{"compound": "2H-BaNiO3", "space_group": "P63/mmc", "system": "Sc substituting for Ba, 1 in 6", "method": "r²SCAN+rVV10", "cell spin magnetic moment [μ_B]": 1, "highest spin moment of any atom [μ_B]": 0.831}
{"compound": "VLuO4", "space_group": "C2/c, no. 15", "system": "Fe-on-vanadium substitution, 1 out of 4", "method": "TASK", "cell spin magnetic moment [μ_B]": 3, "highest spin moment of any atom [μ_B]": 2.523}